Compound	Space group	System	Theory	Remark	Result
Zn4Pd4La3	No. 71	r²SCAN geometry, a < b < c setting	PBEsol + Boltzmann transport with a constant mean free path	not checked against measurements	transverse orbital magnetoresistance Δρ/ρ (averaged over three axes, with field times mean free path at 100 T nm) 3.7 %; transverse orbital magnetoresistance Δρ/ρ (averaged over three axes, with field times mean free path at 1000 T nm) 80 %; longitudinal orbital magnetoresistance Δρ/ρ (averaged over three axes, with field times mean free path at 100 T nm) 1.7 %; longitudinal orbital magnetoresistance Δρ/ρ (averaged over three axes, with field times mean free path at 1000 T nm) 23 %
polar orthorhombic (Pca21) Hf0.5Zr0.5O2 with Ga on 12.5% of the cation sites and Ta on 12.5% of the cation sites	-	stress-free, one quasi-random Hf12Zr12Ga4Ta4O64 cell, uniform polarization reversal through the tetragonal structure	r2SCAN+rVV10	this method missed its lab check; the tetragonal structure is distorted; real films switch at far lower fields	intrinsic coercive field from the path's steepest slope (forward) 6.3 MV/cm; intrinsic coercive field from the path's steepest slope (backward) 36.0 MV/cm